Simulation summary

Compound; Symmetry; Case; Theory; Specific surface energy [J m⁻²]
ThCoSi3; I4mm; (100) surface, no spin; r2SCAN+rVV10; 1.64
BaRh; P63/mmc; (11-20) surface; DFT (PBE); 0.61
thorium silicide (Th3Si2); P4/mbm; (001)-oriented surface; DFT (PBE); 1.46
B4AsP3 (102); I-42m; -; DFT (r2SCAN); 1.95
alpha-BaAl2Ge2 (201); -; -; DFT (r2SCAN); 0.78
NbOBrF2 (001); P21; -; r2SCAN+rVV10; 0.06
Y-Mg-Ga compound YMgGa; P-62m; (0001)-oriented surface; DFT (PBE); 1.27
potassium platinum phosphide (KPt2P); P4/nmm; (001)-oriented surface, a different cut; DFT (r2SCAN); 0.49
thorium ruthenium phosphide (ThRu2P2); I4/mmm; (103)-oriented surface; DFT (r2SCAN); 1.21
Nb5Ga4; P63/mcm; (11-22) surface; DFT (r2SCAN); 2.09
copper zinc telluride (CuZn2Te3); Cmc21; (010)-oriented surface; DFT (PBE); 0.25
vanadium gold aluminum carbide (V6Au2Al2C3); P-3m1; (0001)-oriented surface; DFT (r2SCAN); 1.02
ZnAl2Se2S2 (001); P-4m2; -; r2SCAN+rVV10; 0.12
Lu-Ta-Rh compound LuTa7Rh2; P4/mmm; (001)-oriented surface; DFT (r2SCAN); 1.81
CrB-type zirconium monosilicide (131); -; -; r2SCAN+rVV10; 2.20
Ba-Pt-Au compound Ba2PtAu; Fm-3m; (111)-oriented surface; DFT (r2SCAN); 0.56
CoRhO3; R-3; (01-12) surface, no spin; DFT (r2SCAN); 1.66
Cs-K-Pd compound Cs2KPd2; R-3; (10-11)-oriented surface; DFT (r2SCAN); 0.16
Ra-Y-Pt compound RaYPt2; Pmmn; (001)-oriented surface; DFT (r2SCAN); 0.17
Y2Co2I; P-6m2; (0001) surface; DFT (r2SCAN); 0.44
TiIrPt2; P4/nmm; (001) surface; DFT (r2SCAN); 2.09
La-Au compound LaAu; Cmcm; (112)-oriented surface; DFT (r2SCAN); 0.92
LaNiSb2; P4/nmm; (102) surface, no spin; r2SCAN+rVV10; 0.94
Cs2PbB6O12 (0001); R-3; -; r2SCAN+rVV10; 0.25
Hf2Bi; C2/m; (001) surface; r2SCAN+rVV10; 0.80
BaY2NiO5; P4/mbm; (101) surface, no spin; DFT (r2SCAN); 1.36
Li4Sc5Po6Te4 (0001); P-3m1; -; r2SCAN+rVV10; 0.19
cesium tin oxide (Cs2SnO2); P21/c; (100)-oriented surface; r2SCAN+rVV10; 0.34
Sr-Ga compound SrGa4; I4/mmm; (112)-oriented surface; DFT (PBE); 0.57
Ba-Pt-Hg compound BaPtHg; P4/nmm; (111)-oriented surface; DFT (r2SCAN); 0.46
magnesium titanium oxide (Mg3Ti2O5); R-3m; (01-12)-oriented surface; DFT (r2SCAN); 1.61
YPdGe2; Immm; (105) surface; DFT (r2SCAN); 0.99